HSE06 predicts that Sr3MgSiN4 (space group Pnna) has an optical dielectric constant of 4.82, a refractive index of 2.20, a n_max − n_min of 0.031, an optical reflectivity at photon energies below Eg of 0.140 and an electronic part of the polarisability (αel) of 19.1 Å³ per formula unit.